Computed values

amorphous InGaZnO₄ generated with a cooling rate of 3 K/ps, Ga atom (bonded to 4 O at 1.80 to 1.88 Å), sample 5, generated by quenching, no defect introduced by r2SCAN meta-GGA (remark: such values missed their lab check; a learned potential made the glass; the sign means little, as η is near 1) -> quadrupole coupling C_Q of ⁷¹Ga -10.7 MHz, field-gradient asymmetry η 0.97
a-GaZnO (Ga:Zn = 1:1), Ga atom (bonded to 5 O; 3.25 Å from the defect) at interstitial H (charge -1; as H on metal; nearest metals Zn at 1.7 Å, Zn at 1.8 Å, Ga at 2.5 Å, Zn at 3.1 Å and Ga at 3.3 Å) by HSE06 on r2SCAN geometries (remark: such values missed their lab check; a learned potential made the glass; usually not the lowest form at this charge) -> quadrupole coupling C_Q of ⁷¹Ga -13.5 MHz
amorphous In-Ga-Zn-O (In:Ga:Zn = 2:2:1), Ga atom (bonded to 5 O at 1.88 to 1.98 Å), sample 3, generated by quenching, no defect introduced by HSE06 on r2SCAN geometries (remark: such values missed their lab check; a learned potential made the glass) -> quadrupole coupling C_Q of ⁷¹Ga -8.3 MHz
amorphous In-Ga-Zn oxide (In:Ga:Zn = 5:1:6), Ga atom (neighbours O at 1.85, 1.94, 2.05 and 2.10 Å; H at 1.59 Å; nearest metal Zn at 3.14 Å; 1.59 Å from the defect) at interstitial H (charge -1; as H on metal; nearest metals Ga at 1.6 Å, Ga at 2.4 Å, Zn at 2.4 Å, Zn at 2.9 Å and In at 3.2 Å) by r2SCAN meta-GGA (remark: such values missed their lab check; a learned potential made the glass; usually not the lowest form at this charge) -> quadrupole coupling C_Q of ⁷¹Ga -30.7 MHz, field-gradient asymmetry η 0.11